Q: What does r2SCAN on HSE06 geometries give for the point defect Rh$_{\mathrm{Ga}}$ in beta-Ga$_2$O$_3$ (charge +1, spin 1/2, on the Ga site with 6 O at a mean 2.00 Å, about Cs symmetry, nucleus: O with 3 Ga at 1.90 to 2.13 Å and 1 Rh at 1.98 Å, 1.98 Å from the atom with the most spin) (remark: in a test radical the isotropic part was over 25% off the all-electron value)?
A: The a$_{iso}$(¹⁷O) is -3.68 MHz and the axial component of the ¹⁷O hyperfine tensor, (A∥ − A$_{iso}$)/2 is -5.19 MHz.

Task: estimate the r2SCAN on HSE06 geometries result for the point defect Cu$_{\mathrm{Y}}$ in bixbyite Y$_2$O$_3$ (charge +1, spin 1/2, on the Y site with 6 O at a mean 2.28 Å, about C1 symmetry, nucleus: O with 1 Cu at 1.91 Å and 3 Y at 2.35 to 2.74 Å, 3.05 Å from the atom with the most spin) (remark: in a test radical the isotropic part was over 25% off the all-electron value).
Answer: a$_{iso}$(¹⁷O) -7.05 MHz and axial component of the ¹⁷O hyperfine tensor, (A∥ − A$_{iso}$)/2 -7.41 MHz

Q: What does HSE06 give for the v$_{\mathrm{Mg}}$-N$_{\mathrm{O}}$ associate in magnesium oxide (MgO) (charge +1, spin 1, about Cs symmetry, nucleus: O with 5 Mg at 1.98 to 2.07 Å, 2.54 Å from the atom with the most spin, mean of 2 alike)?
A: The a$_{iso}$(¹⁷O) is -8.93 MHz, the axial component of the ¹⁷O hyperfine tensor, (A∥ − A$_{iso}$)/2 is -4.74 MHz, the ¹⁷O C$_Q$ is 1.18 MHz, the electric field gradient asymmetry parameter is 0.22, the site spin magnetisation (Voronoi-cell integration) is 0.052 electrons and the s-orbital spin population in the atom's PAW sphere is 0.003 electrons.

Q: What does r2SCAN on HSE06 geometries give for the point defect Ir$_{\mathrm{Zr}}$ in monoclinic ZrO$_2$ (charge -2, spin 1/2, about C1 symmetry, nucleus: O with 1 Ir at 1.99 Å and 3 Zr at 2.12 to 2.28 Å, 1.99 Å from the atom with the most spin) (remark: this charge is never the stable one; in a test radical the isotropic part was over 25% off the all-electron value)?
A: The a$_{iso}$(¹⁷O) is -10.6 MHz and the axial component of the ¹⁷O hyperfine tensor, (A∥ − A$_{iso}$)/2 is -10.3 MHz.

Task: estimate the PBEsol on HSE06 geometries result for the W$_{\mathrm{Hf}}$-Si$_{\mathrm{Hf}}$ associate in monoclinic HfO$_2$ (charge -1, spin 1/2, about C1 symmetry, nucleus: O with 1 Si at 1.67 Å and 2 Hf at 2.11 to 2.19 Å, 4.89 Å from the atom with the most spin) (remark: may be spin-contaminated).
Answer: a$_{iso}$(¹⁷O) 57.6 MHz, axial component of the ¹⁷O hyperfine tensor, (A∥ − A$_{iso}$)/2 7.54 MHz, ¹⁷O C$_Q$ -3.13 MHz and site spin magnetisation (Voronoi-cell integration) -0.049 electrons

Q: What does DD-PBE0 on HSE06 geometries give for the K$_{\mathrm{i}}$-B$_{\mathrm{Si}}$ associate in alpha-quartz SiO$_2$ in P3$_2$21 (charge +1, spin 1/2, about C1 symmetry, nucleus: O with 1 Si at 1.65 Å and 1 K at 2.44 Å, with the most spin)?
A: The a$_{iso}$(¹⁷O) is -50.3 MHz, the axial component of the ¹⁷O hyperfine tensor, (A∥ − A$_{iso}$)/2 is -137 MHz, the ¹⁷O C$_Q$ is -16.1 MHz and the site spin magnetisation (Voronoi-cell integration) is 0.938 electrons.

Task: estimate the HSE06 result for the O$_{\mathrm{i}}$-Hf$_{\mathrm{In}}$ associate in bixbyite In$_2$O$_3$ (charge 0, spin 1/2, on the In site with 6 O at a mean 2.19 Å, about C1 symmetry, nucleus: O with 1 Hf at 2.01 Å, 1 O at 2.09 Å and 1 In at 2.10 Å, part of the defect and with the most spin) (remark: this charge is never the stable one).
Answer: a$_{iso}$(¹⁷O) -47.9 MHz, axial component of the ¹⁷O hyperfine tensor, (A∥ − A$_{iso}$)/2 -92.5 MHz, ¹⁷O C$_Q$ -9.57 MHz, electric field gradient asymmetry parameter 0.49, site spin magnetisation (Voronoi-cell integration) 0.575 electrons and s-orbital spin population in the atom's PAW sphere 0.010 electrons

Task: estimate the r2SCAN on HSE06 geometries result for the v$_{\mathrm{O}}$-Hf$_{\mathrm{Al}}$ associate in corundum (Al$_2$O$_3$) (charge 0, spin 1/2, about C1 symmetry, nucleus: O with 4 Al at 1.84 to 1.98 Å, 3.15 Å from the atom with the most spin) (remark: in a test radical the isotropic part was over 25% off the all-electron value).
Answer: a$_{iso}$(¹⁷O) -26.0 MHz and axial component of the ¹⁷O hyperfine tensor, (A∥ − A$_{iso}$)/2 -3.62 MHz

Task: estimate the HSE06 result for the point defect Au$_{\mathrm{Ge}}$ in rutile GeO$_2$ in P4$_2$/mnm (charge -1, spin 1, about D2h symmetry, nucleus: O with 3 Ge at 1.85 to 1.90 Å, 4.39 Å from the atom with the most spin, mean of 2 alike).
Answer: a$_{iso}$(¹⁷O) -9.75 MHz, axial component of the ¹⁷O hyperfine tensor, (A∥ − A$_{iso}$)/2 -1.07 MHz, ¹⁷O C$_Q$ 7.69 MHz, electric field gradient asymmetry parameter 0.06, site spin magnetisation (Voronoi-cell integration) 0.012 electrons and s-orbital spin population in the atom's PAW sphere 0.002 electrons

Q: What does PBEsol on HSE06 geometries give for the v$_{\mathrm{Hf}}$-W$_{\mathrm{Hf}}$ associate in hafnium zirconium oxide (HfZrO$_4$) in Pc (polar orthorhombic phase, Hf and Zr in alternate (001) planes, charge -3, spin 1/2, about C1 symmetry, nucleus: O with 1 W at 2.07 Å, 2 Zr at 2.16 to 2.35 Å and 1 Hf at 2.29 Å, 2.07 Å from the atom with the most spin)?
A: The a$_{iso}$(¹⁷O) is 1.79 MHz, the axial component of the ¹⁷O hyperfine tensor, (A∥ − A$_{iso}$)/2 is -4.44 MHz, the ¹⁷O C$_Q$ is -1.87 MHz and the site spin magnetisation (Voronoi-cell integration) is 0.042 electrons.

Q: What does DD-PBE0 on HSE06 geometries give for the point defect Bi$_{\mathrm{La}}$ in A-La$_2$O$_3$ (charge +1, spin 1/2, about C3v symmetry, nucleus: O with 5 La at 2.53 to 2.77 Å, 3.15 Å from the atom with the most spin, mean of 3 alike) (remark: this charge is never the stable one)?
A: The a$_{iso}$(¹⁷O) is -8.67 MHz, the axial component of the ¹⁷O hyperfine tensor, (A∥ − A$_{iso}$)/2 is -9.54 MHz, the ¹⁷O C$_Q$ is -1.07 MHz and the site spin magnetisation (Voronoi-cell integration) is 0.059 electrons.

Q: What does PBEsol on HSE06 geometries give for the point defect Co$_{\mathrm{Sn}}$ in tetragonal rutile SnO$_2$ (charge +1, spin 1, about C2v symmetry, nucleus: O with 1 Co at 1.81 Å and 2 Sn at 2.13 Å, 1.81 Å from the atom with the most spin) (remark: the ground state is unsure; another electronic state than HSE06's; not a gapped ground state in this method)?
A: The a$_{iso}$(¹⁷O) is -3.55 MHz, the axial component of the ¹⁷O hyperfine tensor, (A∥ − A$_{iso}$)/2 is -10.5 MHz, the ¹⁷O C$_Q$ is -5.49 MHz and the site spin magnetisation (Voronoi-cell integration) is 0.142 electrons.

Q: What does HSE06 give for the Al$_{\mathrm{Si}}$-Al$_{\mathrm{Si}}$ associate in zircon (ZrSiO$_4$) (charge -1, spin 1/2, about Cs symmetry, nucleus: O with 1 Al at 1.73 Å and 2 Zr at 2.05 to 2.20 Å, 2.78 Å from the atom with the most spin, mean of 2 alike) (remark: this charge is never the stable one)?
A: The a$_{iso}$(¹⁷O) is -4.33 MHz, the axial component of the ¹⁷O hyperfine tensor, (A∥ − A$_{iso}$)/2 is -6.11 MHz, the site spin magnetisation (Voronoi-cell integration) is 0.034 electrons, the s-orbital spin population in the atom's PAW sphere is 0.001 electrons and the l = 1 component of the spin population in the atom's PAW sphere is 0.031 electrons.

Q: What does r2SCAN on HSE06 geometries give for the point defect Co$_{\mathrm{Ti}}$ in rutile TiO$_2$ in P4$_2$/mnm (charge -2, spin 3/2, about D2h symmetry, nucleus: O with 3 Ti at 1.95 to 1.97 Å, 4.53 Å from the atom with the most spin, mean of 2 alike) (remark: in a test radical the isotropic part was over 25% off the all-electron value)?
A: The a$_{iso}$(¹⁷O) is -0.28 MHz and the axial component of the ¹⁷O hyperfine tensor, (A∥ − A$_{iso}$)/2 is -0.21 MHz.

Task: estimate the DD-PBE0 on HSE06 geometries result for the Si$_{\mathrm{Zn}}$-Cu$_{\mathrm{Zn}}$ associate in zinc oxide (ZnO) (charge +2, spin 1/2, about C1 symmetry, nucleus: O with 1 Cu at 1.89 Å and 3 Zn at 1.96 to 2.01 Å, 1.89 Å from the atom with the most spin).
Answer: a$_{iso}$(¹⁷O) -38.3 MHz, axial component of the ¹⁷O hyperfine tensor, (A∥ − A$_{iso}$)/2 -17.8 MHz, ¹⁷O C$_Q$ -2.18 MHz and site spin magnetisation (Voronoi-cell integration) 0.100 electrons

Q: What does HSE06 give for the N$_{\mathrm{O}}$-B$_{\mathrm{Si}}$ associate in Hf1 O4 Si1 in I4$_1$/amd (charge +3, spin 1/2, about C1 symmetry, nucleus: O with 1 Si at 1.63 Å and 2 Hf at 2.10 to 2.39 Å, 2.81 Å from the atom with the most spin)?
A: The a$_{iso}$(¹⁷O) is -5.64 MHz, the axial component of the ¹⁷O hyperfine tensor, (A∥ − A$_{iso}$)/2 is -2.40 MHz, the ¹⁷O C$_Q$ is -3.02 MHz, the electric field gradient asymmetry parameter is 0.86, the site spin magnetisation (Voronoi-cell integration) is 0.014 electrons and the s-orbital spin population in the atom's PAW sphere is 0.001 electrons.